crystal & symmetry & functional & energy of mixing from VNi3 and NbNi3 in the P63/mmc structure [meV/atom] \\
\hline
NbNi6V & P-6m2, No. 187 & RPA@r2SCAN & 35.09 \\